Simulation summary

crystalline silicon (Fd-3m) doped to 1.5×10²¹ cm⁻³ with substitutional vanadium (3.12 atomic percent), without spin-orbit coupling, periodic arrangement of neutral dopant atoms, undoped bulk r2SCAN cell dimensions; r2SCAN meta-GGA (remark: not checked against measurements; its carriers are neither clearly free nor bound; the valence band edge is ill-defined); average minority-spin V d-level energy in the conduction band above the valence-band edge: 2.35 eV; lowest energy of the minority-spin V d-like level lying in the conduction band, measured from the valence-band maximum: 1.36 eV; upper edge of the minority-spin vanadium d level in the conduction band above the valence-band maximum: 3.65 eV; electron filling of the minority-spin vanadium d level within the conduction band: 0.0 %; percentage of the minority-spin V d level in the conduction band residing on the V atom: 43 %